Relaxed structures from a DFT study of these cases:
- a 2-atom Mg cluster on α-cristobalite SiO2(101) with 2.4 OSiMe3 and 2.4 OH per nm²
- a single Mg adatom on α-cristobalite SiO2(101) with 2.4 OSiMe3 and 2.4 OH per nm²
- a 3-atom Mg cluster on α-cristobalite SiO2(101) with 2.4 OSiMe3 and 2.4 OH per nm²
- a 4-atom Mg cluster on α-cristobalite SiO2(101) with 2.4 OSiMe3 and 2.4 OH per nm²
- a 5-atom Mg cluster on α-cristobalite SiO2(101) with 2.4 OSiMe3 and 2.4 OH per nm²
- a 6-atom Mg cluster on α-cristobalite SiO2(101) with 2.4 OSiMe3 and 2.4 OH per nm²

They can include metastable forms and reference structures, such as a clean host or a free molecule. Learned potentials proposed many of the starting structures, and made any amorphous part.

A slab (C12H48Mg6O64Si36), relaxed in r2SCAN+rVV10 with the first 40 atoms held:
166
Lattice="12.8567 0 0 -2.0524 12.6918 0 0 0 30.6" pbc="T T F"
H 7.08 2.814 2
H 3.353 5.987 2
H -0.375 9.16 2
H 8.755 12.333 2
H 1.73 0.184 2.474
H 10.859 3.357 2.474
H 7.132 6.53 2.474
H 3.405 9.703 2.474
O 5.86 1.102 3.332
O 2.133 4.275 3.332
O 11.262 7.448 3.332
O 7.535 10.621 3.332
Si 6.589 2.542 3.355
Si 2.862 5.715 3.355
Si -0.866 8.888 3.355
Si 8.264 12.061 3.355
Si 2.254 0.294 3.843
O 9.266 0.518 3.774
Si 11.383 3.467 3.843
O 5.539 3.691 3.774
Si 7.656 6.64 3.843
O 1.812 6.864 3.774
Si 3.929 9.813 3.843
O 10.942 10.037 3.774
O 0 2.816 3.898
O 9.129 5.989 3.898
O 5.402 9.162 3.898
O 1.675 12.335 3.898
Si 5.232 0.017 4.345
O 2.383 1.84 4.29
Si 1.505 3.19 4.345
O 11.512 5.013 4.29
Si 10.634 6.363 4.345
O 7.785 8.186 4.29
Si 6.907 9.536 4.345
O 4.058 11.358 4.29
O 7.806 2.577 4.414
O 4.078 5.75 4.414
O 0.351 8.923 4.414
O 9.48 12.096 4.414
Si 9.104 1.725 4.833
Si 5.376 4.891 4.848
Si 1.649 8.065 4.843
O 10.413 2.671 4.866
O 6.681 5.845 4.867
O 2.952 9.021 4.87
Si 10.777 11.236 4.853
O -0.771 12.187 4.868
O 5.27 0.637 5.836
O 1.567 3.807 5.84
O 10.695 7.003 5.826
O 6.898 10.14 5.858
O 8.874 1.137 6.309
O 5.173 4.284 6.328
O 1.445 7.47 6.329
O 10.573 10.649 6.345
O 9.537 5.104 7.182
Si 4.835 0.242 7.335
O 0.503 1.89 7.265
Si 1.122 3.382 7.333
Si 10.213 6.569 7.304
O 5.792 8.283 7.325
O 2.111 11.453 7.298
Si 6.468 9.75 7.375
O 11.096 0.607 7.632
Si 9.606 1.209 7.742
O 7.349 3.737 7.75
Si 5.853 4.341 7.795
O 3.601 6.909 7.789
Si 2.104 7.496 7.802
O 9.118 7.622 7.837
O -0.137 10.128 7.803
Si -1.656 10.694 7.834
O 3.722 1.272 7.879
O -0.009 4.403 7.865
O 5.4 10.802 7.992
Si 8.847 4.094 8.246
O 6.103 0.3 8.323
Si 12.549 0.916 8.273
O 9.708 2.726 8.302
O 5.955 5.864 8.33
O 11.468 6.578 8.318
Si 5.089 7.234 8.342
Si 1.37 10.413 8.271
O 2.369 3.456 8.356
O 2.175 9.025 8.366
O 7.751 9.785 8.355
O -1.566 12.205 8.409
O 8.734 0.315 8.744
O 4.959 3.449 8.795
Si -0.139 5.691 8.836
O 1.199 6.603 8.782
O 10.327 9.771 8.82
Si 3.615 2.554 8.868
Si 8.979 8.867 8.866
Si 5.318 12.153 8.884
O 8.893 4.726 9.74
O 12.451 1.541 9.762
O 1.421 10.993 9.837
H 12.092 2.426 9.883
H 8.34 5.487 9.943
O 5.116 7.777 9.859
H 1.006 11.853 10.007
O -0.355 5.191 10.346
H 4.383 8.266 10.278
O 8.743 8.293 10.338
O 3.391 2.014 10.364
H 7.678 2.391 10.445
O 5.135 11.91 10.465
H -0.092 8.136 10.604
H 11.021 7.997 10.83
H 6.027 1.975 10.905
H 10.013 0.671 11.02
H 3.373 5.064 11.017
C 7.064 1.972 11.245
H 6.599 6.271 11.21
H 6.777 10.214 11.153
C -0.874 7.821 11.306
H 0.739 3.303 11.536
H 4.919 4.363 11.508
Mg 2.27 9.98 11.511
Si 7.654 0.264 11.702
C 3.86 4.437 11.77
Si -0.553 6.046 11.772
Si 8.029 8.192 11.84
C 9.504 0.329 11.921
Si 3.131 2.725 11.863
H 0.953 1.624 12.028
C 7.294 6.492 12.024
H 5.719 9.097 11.98
C 6.731 9.509 11.983
H 7.145 2.655 12.096
H 10.066 5.055 12.06
H 8.039 5.698 12.1
C 1.306 2.644 12.193
H 1.824 6.511 12.172
H -0.801 8.473 12.18
H 7.888 12.066 12.216
H 9.727 1.049 12.715
H 3.792 4.954 12.731
C 10.962 5.138 12.677
C 1.014 6.068 12.76
H 11.313 4.122 12.881
H 6.707 6.465 12.95
H 6.863 10.065 12.913
H 9.798 9.465 13.019
H 3.687 0.678 13.128
H 5.074 1.78 13.103
H 1.341 5.099 13.129
H 3.718 12.222 13.149
C 3.989 1.73 13.17
H 1.081 2.91 13.229
H 10.061 7.731 13.228
C 9.298 8.503 13.163
C 4.801 12.323 13.252
H 5.194 11.341 13.521
H 10.697 5.593 13.633
H 0.856 6.717 13.628
Mg 3.599 8.315 13.693
H 7.039 0.305 14.092
H 8.78 8.542 14.126
H 3.698 2.107 14.154
Mg 1.37 10.308 14.423
Mg 4.901 7.054 16.215
Mg 4.024 9.937 16.412
Mg 2.015 7.833 16.503

A slab (C12H48Mg6O64Si36), relaxed in r2SCAN+rVV10 with the first 40 atoms held:
166
Lattice="12.8567 0 0 -2.0524 12.6918 0 0 0 30.6" pbc="T T F"
H 7.08 2.814 2
H 3.353 5.987 2
H -0.375 9.16 2
H 8.755 12.333 2
H 1.73 0.184 2.474
H 10.859 3.357 2.474
H 7.132 6.53 2.474
H 3.405 9.703 2.474
O 5.86 1.102 3.332
O 2.133 4.275 3.332
O 11.262 7.448 3.332
O 7.535 10.621 3.332
Si 6.589 2.542 3.355
Si 2.862 5.715 3.355
Si -0.866 8.888 3.355
Si 8.264 12.061 3.355
Si 2.254 0.294 3.843
O 9.266 0.518 3.774
Si 11.383 3.467 3.843
O 5.539 3.691 3.774
Si 7.656 6.64 3.843
O 1.812 6.864 3.774
Si 3.929 9.813 3.843
O 10.942 10.037 3.774
O 0 2.816 3.898
O 9.129 5.989 3.898
O 5.402 9.162 3.898
O 1.675 12.335 3.898
Si 5.232 0.017 4.345
O 2.383 1.84 4.29
Si 1.505 3.19 4.345
O 11.512 5.013 4.29
Si 10.634 6.363 4.345
O 7.785 8.186 4.29
Si 6.907 9.536 4.345
O 4.058 11.358 4.29
O 7.806 2.577 4.414
O 4.078 5.75 4.414
O 0.351 8.923 4.414
O 9.48 12.096 4.414
Si 9.104 1.724 4.832
Si 5.376 4.891 4.848
Si 1.649 8.065 4.844
O 10.412 2.671 4.866
O 6.681 5.845 4.867
O 2.952 9.021 4.87
Si 10.776 11.236 4.852
O -0.771 12.186 4.868
O 5.269 0.639 5.835
O 1.571 3.807 5.84
O 10.691 7.004 5.828
O 6.898 10.139 5.857
O 8.877 1.131 6.307
O 5.174 4.286 6.329
O 1.445 7.473 6.332
O 10.566 10.649 6.344
O 9.554 5.092 7.175
Si 4.846 0.229 7.333
O 0.522 1.876 7.257
Si 1.136 3.369 7.333
Si 10.223 6.559 7.31
O 5.811 8.268 7.328
O 2.131 11.436 7.288
Si 6.479 9.739 7.373
O 11.109 0.603 7.621
Si 9.616 1.197 7.736
O 7.358 3.741 7.742
Si 5.858 4.334 7.794
O 3.606 6.915 7.781
Si 2.106 7.494 7.804
O -0.131 10.126 7.774
Si -1.651 10.687 7.828
O 3.728 1.245 7.894
O 0.004 4.383 7.875
O 9.128 7.601 7.867
O 5.406 10.782 7.996
Si 8.858 4.085 8.238
O 6.12 0.292 8.311
Si 12.56 0.909 8.267
O 9.713 2.713 8.298
O 5.948 5.853 8.346
O 11.484 6.562 8.316
Si 5.092 7.228 8.344
O 7.768 9.78 8.342
Si 1.37 10.41 8.262
O 2.388 3.442 8.351
O 2.168 9.02 8.379
O -1.56 12.195 8.411
O 8.751 0.292 8.735
O 4.977 3.424 8.789
Si -0.126 5.676 8.842
O 1.211 6.589 8.783
O 10.342 9.757 8.817
Si 3.628 2.537 8.871
Si 8.989 8.864 8.875
Si 5.33 12.14 8.878
O 8.912 4.718 9.73
O 12.461 1.542 9.752
O 1.393 11.013 9.818
H 12.114 2.433 9.865
O 5.113 7.77 9.863
H 8.321 5.443 9.956
H 0.978 11.878 9.964
H 4.408 8.309 10.257
O 3.406 2.011 10.372
H 7.757 2.359 10.428
O -0.338 5.173 10.351
O 8.736 8.33 10.358
O 5.143 11.899 10.458
H -0.134 8.113 10.643
H 6.105 1.993 10.925
H 10.981 7.942 10.854
H 10.043 0.731 11.027
H 3.274 5.073 10.954
H 6.638 6.198 11.112
H 6.441 9.956 11.095
C 7.148 1.962 11.243
C -0.915 7.778 11.336
H 4.86 4.441 11.413
Mg 2.189 10.034 11.541
H 0.73 3.242 11.57
Si 7.701 0.238 11.691
C 3.807 4.483 11.705
Si -0.571 6.003 11.786
Si 7.992 8.15 11.836
C 9.556 0.238 11.87
Si 3.146 2.747 11.858
H 10.068 4.953 12.012
H 8.062 5.652 12.048
C 7.298 6.425 11.954
C 6.643 9.411 12.016
H 7.928 11.93 11.962
H 1.01 1.57 12.055
H 7.268 2.646 12.089
C 1.329 2.603 12.218
H -0.86 8.424 12.216
H 1.789 6.509 12.254
H 5.704 8.93 12.307
H 3.75 5.021 12.655
C 10.942 5.062 12.655
H 9.826 0.793 12.774
C 0.974 6.032 12.807
H 6.898 10.13 12.795
H 11.313 4.056 12.874
H 6.676 6.366 12.854
H 5.148 1.895 13.076
H 9.722 9.407 13.085
H 3.784 0.769 13.191
C 4.066 1.826 13.178
H 1.312 5.059 13.156
C 9.227 8.439 13.196
H 3.757 12.26 13.154
H 1.11 2.858 13.257
H 9.995 7.671 13.259
C 4.843 12.326 13.251
H 5.205 11.335 13.529
H 10.638 5.513 13.601
H 0.78 6.651 13.69
Mg 3.387 8.454 13.843
H 7.107 0.312 14.082
H 8.688 8.452 14.148
H 3.797 2.242 14.153
Mg 1.146 10.47 14.401
Mg 4.632 7.293 16.428
Mg 3.686 10.173 16.474
Mg 1.718 8.045 16.552

A slab (C12H48Mg6O64Si36), relaxed in r2SCAN+rVV10 with the first 40 atoms held:
166
Lattice="12.8567 0 0 -2.0524 12.6918 0 0 0 30.6" pbc="T T F"
H 7.08 2.814 2
H 3.353 5.987 2
H -0.375 9.16 2
H 8.755 12.333 2
H 1.73 0.184 2.474
H 10.859 3.357 2.474
H 7.132 6.53 2.474
H 3.405 9.703 2.474
O 5.86 1.102 3.332
O 2.133 4.275 3.332
O 11.262 7.448 3.332
O 7.535 10.621 3.332
Si 6.589 2.542 3.355
Si 2.862 5.715 3.355
Si -0.866 8.888 3.355
Si 8.264 12.061 3.355
Si 2.254 0.294 3.843
O 9.266 0.518 3.774
Si 11.383 3.467 3.843
O 5.539 3.691 3.774
Si 7.656 6.64 3.843
O 1.812 6.864 3.774
Si 3.929 9.813 3.843
O 10.942 10.037 3.774
O 0 2.816 3.898
O 9.129 5.989 3.898
O 5.402 9.162 3.898
O 1.675 12.335 3.898
Si 5.232 0.017 4.345
O 2.383 1.84 4.29
Si 1.505 3.19 4.345
O 11.512 5.013 4.29
Si 10.634 6.363 4.345
O 7.785 8.186 4.29
Si 6.907 9.536 4.345
O 4.058 11.358 4.29
O 7.806 2.577 4.414
O 4.078 5.75 4.414
O 0.351 8.923 4.414
O 9.48 12.096 4.414
Si 9.104 1.725 4.832
Si 5.375 4.892 4.849
Si 1.649 8.065 4.844
O 10.413 2.67 4.866
O 6.682 5.843 4.866
O 2.954 9.019 4.868
Si 10.776 11.237 4.851
O -0.77 12.184 4.867
O 5.272 0.638 5.835
O 1.573 3.808 5.839
O 10.687 6.992 5.833
O 6.904 10.133 5.859
O 8.868 1.138 6.307
O 5.162 4.301 6.335
O 1.447 7.476 6.334
O 10.565 10.651 6.342
O 0.485 1.873 7.215
O 9.527 5.09 7.191
O 2.127 11.412 7.249
Si 4.833 0.208 7.322
Si 1.114 3.358 7.32
Si 10.211 6.552 7.313
O 5.839 8.238 7.308
Si 6.479 9.723 7.372
O 11.082 0.606 7.637
Si 9.588 1.198 7.745
O 7.327 3.75 7.756
Si 5.822 4.331 7.81
O 3.597 6.919 7.797
Si 2.094 7.49 7.813
O -0.138 10.136 7.777
Si -1.657 10.698 7.827
O 3.703 1.217 7.875
O -0.016 4.378 7.856
O 9.125 7.607 7.863
O 5.394 10.764 7.976
O 6.092 0.258 8.316
Si 12.542 0.918 8.254
O 9.674 2.712 8.318
Si 8.827 4.089 8.256
O 11.468 6.549 8.325
Si 5.085 7.247 8.345
Si 1.368 10.409 8.25
O 2.352 3.404 8.355
O 5.892 5.839 8.398
O 2.14 9.01 8.398
O 7.759 9.775 8.353
O -1.574 12.208 8.402
O 8.717 0.283 8.726
O 4.938 3.398 8.782
Si -0.139 5.659 8.836
O 1.2 6.569 8.778
O 10.337 9.768 8.815
Si 3.597 2.5 8.862
Si 8.99 8.867 8.875
Si 5.31 12.109 8.873
O 12.474 1.576 9.729
O 8.869 4.723 9.748
H 12.102 2.457 9.837
O 5.115 7.992 9.773
O 1.42 11.045 9.793
H 8.306 5.479 9.944
H 1.064 11.94 9.918
H 7.473 2.331 10.281
O -0.345 5.134 10.339
O 3.373 1.943 10.352
O 8.767 8.325 10.361
H 4.465 7.889 10.488
O 5.137 11.875 10.456
H -0.047 8.044 10.695
H 11.053 7.949 10.845
H 5.914 1.886 10.969
H 3.259 4.961 11.047
H 6.591 6.331 11.078
H 8.006 12.369 11.064
C 6.983 1.939 11.175
H 9.871 1.405 11.308
H 6.116 9.692 11.286
C -0.867 7.735 11.355
H 4.842 4.316 11.507
Si 7.694 0.277 11.635
H 0.703 3.157 11.59
Mg 2.107 10.114 11.574
C 9.562 0.426 11.683
C 3.786 4.349 11.787
Si -0.601 5.941 11.784
Si 3.109 2.615 11.868
Si 8.042 8.2 11.852
H 0.951 1.468 12.02
H 7.145 2.668 11.974
H 9.977 4.999 11.964
C 7.211 6.533 11.955
H 7.923 5.716 12.093
C 6.853 9.594 12.081
C 1.29 2.487 12.217
H -0.811 8.361 12.248
H 7.401 10.533 12.171
H 1.76 6.35 12.344
C 10.865 5.018 12.597
H 9.944 0.325 12.703
H 11.186 3.981 12.74
H 3.712 4.862 12.749
H 6.538 6.519 12.819
C 0.906 5.9 12.86
H 3.78 0.546 13.03
H 6.316 9.438 13.022
C 4.002 1.612 13.148
H 5.083 1.739 13.126
H 9.876 9.297 13.102
H 1.194 4.912 13.209
H 10.017 7.543 13.249
C 9.31 8.368 13.202
H 3.913 12.132 13.211
H 1.077 2.713 13.264
C 4.98 12.362 13.259
Mg 3.531 8.305 13.532
H 10.599 5.415 13.578
H 5.497 11.457 13.581
H 0.703 6.521 13.739
H 7.169 0.426 14.037
H 3.653 1.904 14.143
H 8.783 8.407 14.16
Mg 1.427 10.339 14.523
Mg 4.008 9.877 16.358
Mg 1.994 7.793 16.451
Mg 1.311 10.504 17.557

A slab (C12H48Mg6O64Si36), relaxed in r2SCAN+rVV10 with the first 40 atoms held:
166
Lattice="12.8567 0 0 -2.0524 12.6918 0 0 0 30.6" pbc="T T F"
H 7.08 2.814 2
H 3.353 5.987 2
H -0.375 9.16 2
H 8.755 12.333 2
H 1.73 0.184 2.474
H 10.859 3.357 2.474
H 7.132 6.53 2.474
H 3.405 9.703 2.474
O 5.86 1.102 3.332
O 2.133 4.275 3.332
O 11.262 7.448 3.332
O 7.535 10.621 3.332
Si 6.589 2.542 3.355
Si 2.862 5.715 3.355
Si -0.866 8.888 3.355
Si 8.264 12.061 3.355
Si 2.254 0.294 3.843
O 9.266 0.518 3.774
Si 11.383 3.467 3.843
O 5.539 3.691 3.774
Si 7.656 6.64 3.843
O 1.812 6.864 3.774
Si 3.929 9.813 3.843
O 10.942 10.037 3.774
O 0 2.816 3.898
O 9.129 5.989 3.898
O 5.402 9.162 3.898
O 1.675 12.335 3.898
Si 5.232 0.017 4.345
O 2.383 1.84 4.29
Si 1.505 3.19 4.345
O 11.512 5.013 4.29
Si 10.634 6.363 4.345
O 7.785 8.186 4.29
Si 6.907 9.536 4.345
O 4.058 11.358 4.29
O 7.806 2.577 4.414
O 4.078 5.75 4.414
O 0.351 8.923 4.414
O 9.48 12.096 4.414
Si 9.104 1.725 4.831
Si 5.376 4.892 4.846
Si 1.65 8.067 4.843
Si 10.776 11.237 4.85
O 10.412 2.67 4.863
O 6.68 5.844 4.863
O 2.953 9.021 4.866
O -0.771 12.185 4.865
O 5.271 0.64 5.834
O 1.569 3.803 5.84
O 10.696 6.994 5.83
O 6.895 10.13 5.861
O 8.874 1.135 6.305
O 5.17 4.291 6.328
O 1.446 7.486 6.335
O 10.561 10.65 6.339
O 0.5 1.874 7.244
O 9.54 5.088 7.177
Si 4.838 0.216 7.324
Si 1.125 3.361 7.328
Si 10.219 6.551 7.307
O 5.81 8.259 7.335
O 2.127 11.422 7.254
Si 6.478 9.73 7.377
O 11.092 0.602 7.632
Si 9.601 1.197 7.739
O 7.344 3.741 7.747
Si 5.842 4.329 7.796
O 3.593 6.929 7.801
Si 2.093 7.503 7.812
O -0.14 10.127 7.764
Si -1.66 10.687 7.823
O 3.715 1.224 7.887
O -0.001 4.382 7.869
O 9.126 7.599 7.852
O 5.404 10.769 8.003
Si 8.844 4.084 8.242
Si 1.36 10.417 8.246
O 6.101 0.266 8.314
Si 12.548 0.907 8.263
O 9.694 2.711 8.308
O 11.47 6.547 8.324
O 7.764 9.769 8.35
O 2.372 3.417 8.351
O 5.925 5.844 8.359
Si 5.085 7.228 8.352
O 2.147 9.024 8.402
O -1.572 12.195 8.406
O 8.73 0.292 8.73
O 4.959 3.409 8.778
Si -0.133 5.668 8.841
O 1.195 6.592 8.78
O 10.338 9.754 8.811
Si 3.616 2.516 8.864
Si 8.99 8.854 8.869
Si 5.319 12.129 8.881
O 12.463 1.547 9.745
O 8.893 4.72 9.732
O 1.378 11.071 9.78
H 12.115 2.438 9.856
H 8.338 5.48 9.93
O 5.12 7.779 9.867
H 0.979 11.951 9.885
O -0.335 5.158 10.348
H 4.414 8.289 10.284
O 8.752 8.298 10.346
O 3.396 1.982 10.361
H 7.649 2.351 10.414
O 5.137 11.892 10.461
H -0.097 8.088 10.661
H 6.019 1.943 10.948
H 11.012 7.94 10.857
H 9.993 0.813 11.003
H 3.305 5.026 10.989
H 6.622 6.219 11.144
H 6.515 9.985 11.05
C 7.069 1.946 11.246
C -0.889 7.76 11.345
H 4.874 4.367 11.468
H 0.723 3.223 11.563
Mg 1.973 10.218 11.618
Si 7.677 0.24 11.693
C 3.817 4.42 11.743
Si -0.569 5.98 11.788
Si 8.009 8.161 11.831
C 9.533 0.309 11.854
Si 3.13 2.693 11.859
H 0.977 1.541 12.024
H 10.055 4.954 11.995
C 7.287 6.45 11.98
C 6.692 9.456 11.985
H 7.947 12.02 11.952
H 7.185 2.642 12.082
H 8.038 5.665 12.083
C 1.31 2.566 12.204
H -0.832 8.398 12.231
H 1.796 6.46 12.288
H 5.736 9.017 12.289
C 10.926 5.052 12.644
H 3.75 4.952 12.695
H 6.974 10.187 12.744
H 9.787 0.883 12.75
C 0.968 5.986 12.823
H 11.284 4.042 12.867
H 6.664 6.418 12.88
H 9.768 9.41 13.046
H 3.781 0.654 13.072
H 5.103 1.829 13.128
C 4.02 1.719 13.162
H 1.09 2.808 13.246
H 1.291 5.008 13.17
C 9.257 8.453 13.18
H 3.777 12.201 13.187
H 10.012 7.674 13.259
C 4.861 12.305 13.265
H 5.263 11.329 13.541
H 10.622 5.508 13.587
H 0.763 6.603 13.706
Mg 3.178 8.649 13.89
H 7.114 0.304 14.089
H 8.725 8.498 14.135
H 3.681 2.04 14.151
Mg 0.849 10.646 14.383
Mg 1.179 8.263 16.509
Mg 3.127 10.403 16.593
Mg 0.254 11.01 17.322

A slab (C12H48Mg6O64Si36), relaxed in r2SCAN+rVV10 with the first 40 atoms held:
166
Lattice="12.8567 0 0 -2.0524 12.6918 0 0 0 30.6" pbc="T T F"
H 7.08 2.814 2
H 3.353 5.987 2
H -0.375 9.16 2
H 8.755 12.333 2
H 1.73 0.184 2.474
H 10.859 3.357 2.474
H 7.132 6.53 2.474
H 3.405 9.703 2.474
O 5.86 1.102 3.332
O 2.133 4.275 3.332
O 11.262 7.448 3.332
O 7.535 10.621 3.332
Si 6.589 2.542 3.355
Si 2.862 5.715 3.355
Si -0.866 8.888 3.355
Si 8.264 12.061 3.355
Si 2.254 0.294 3.843
O 9.266 0.518 3.774
Si 11.383 3.467 3.843
O 5.539 3.691 3.774
Si 7.656 6.64 3.843
O 1.812 6.864 3.774
Si 3.929 9.813 3.843
O 10.942 10.037 3.774
O 0 2.816 3.898
O 9.129 5.989 3.898
O 5.402 9.162 3.898
O 1.675 12.335 3.898
Si 5.232 0.017 4.345
O 2.383 1.84 4.29
Si 1.505 3.19 4.345
O 11.512 5.013 4.29
Si 10.634 6.363 4.345
O 7.785 8.186 4.29
Si 6.907 9.536 4.345
O 4.058 11.358 4.29
O 7.806 2.577 4.414
O 4.078 5.75 4.414
O 0.351 8.923 4.414
O 9.48 12.096 4.414
Si 9.103 1.722 4.836
Si 5.376 4.891 4.849
Si 1.648 8.069 4.839
O 10.411 2.671 4.866
O 6.681 5.845 4.866
O 2.957 9.016 4.865
Si 10.778 11.235 4.855
O -0.774 12.19 4.865
O 5.285 0.633 5.837
O 1.518 3.803 5.85
O 10.678 7.002 5.827
O 6.936 10.15 5.848
O 8.878 1.125 6.312
O 5.18 4.296 6.336
O 1.427 7.487 6.323
O 10.586 10.64 6.344
O 9.6 5.07 7.213
O 2.114 11.411 7.238
Si 4.837 0.19 7.322
O 0.479 1.89 7.301
Si 10.244 6.552 7.313
O 5.868 8.23 7.262
Si 6.505 9.714 7.343
Si 1.115 3.374 7.357
O 11.088 0.577 7.657
O 7.368 3.768 7.742
O 3.627 6.934 7.672
Si 9.592 1.165 7.755
Si 5.857 4.327 7.804
Si 2.132 7.528 7.772
O -0.113 10.099 7.792
Si -1.622 10.67 7.829
O 3.731 1.226 7.872
O 9.131 7.571 7.884
O 5.398 10.729 7.943
O 0.014 4.383 7.983
O 6.103 0.233 8.319
Si 12.544 0.884 8.294
O 9.682 2.676 8.332
O 2.407 3.436 8.323
Si 8.871 4.07 8.26
O 11.523 6.601 8.289
Si 5.096 7.229 8.274
O 7.766 9.756 8.347
Si 1.387 10.426 8.304
O 5.908 5.838 8.389
O 2.207 9.032 8.371
O -1.557 12.184 8.404
O 8.717 0.25 8.743
Si 3.631 2.515 8.843
O 4.99 3.391 8.787
O 1.271 6.599 8.759
O 10.342 9.749 8.807
Si -0.093 5.74 8.863
Si 8.999 8.852 8.87
Si 5.311 12.066 8.856
O 12.445 1.486 9.797
O 8.918 4.684 9.76
O 5.036 7.834 9.779
O 1.43 11.061 9.796
H 12.06 2.36 9.914
H 8.487 5.53 9.917
H 4.655 8.709 9.904
H 1.085 11.95 9.928
O 3.376 1.987 10.339
O -0.313 5.412 10.421
O 8.738 8.316 10.356
H 0.007 8.511 10.435
O 5.139 11.688 10.408
H 7.637 2.142 10.668
H 11.178 8.212 10.858
H 5.95 1.712 10.961
H 3.897 4.917 11.207
C -0.656 8.15 11.226
H 9.881 0.341 11.299
H 6.434 9.892 11.314
C 6.956 1.674 11.384
H 0.924 3.623 11.4
H 6.87 6.032 11.396
H 2.276 6.828 11.479
Si -0.154 6.434 11.737
H 5.246 3.936 11.784
Si 5.435 12.621 11.768
Si 3.158 2.627 11.863
Si 8.099 8.127 11.872
C 4.195 4.177 11.955
H 0.801 1.987 12.051
C 1.347 2.929 12.128
H 8.468 5.631 12.068
C 7.638 6.337 12.115
H 5.67 8.514 12.102
H -0.555 8.845 12.063
C 6.56 9.145 12.098
C 7.259 12.657 12.153
H 6.97 2.287 12.291
C 1.617 6.526 12.297
H 7.666 11.683 12.428
H 1.984 5.584 12.703
H 10.587 5.647 12.747
H 3.407 11.721 12.845
H 3.285 0.381 12.875
H 4.114 4.66 12.936
H 9.692 9.704 12.913
H 9.489 0.647 12.991
H 4.799 1.256 13.134
C 3.716 1.361 13.099
H 1.177 3.337 13.129
C 11.632 5.687 13.062
H 7.179 6.236 13.108
H 1.702 7.28 13.085
C 9.362 8.682 13.121
H 6.606 9.67 13.055
C 4.447 11.856 13.143
H 10.244 8.045 13.159
H 11.954 4.662 13.262
H 4.841 10.875 13.414
H 11.683 6.243 14.001
H 4.464 12.481 14.04
H 3.38 1.645 14.1
H 8.909 8.681 14.119
Mg 8.785 3.789 15.145
Mg 4.723 7.132 15.271
Mg 5.729 4 15.572
Mg 2.779 4.904 16.153
Mg 7.771 6.459 16.334
Mg 6.528 9.379 16.494
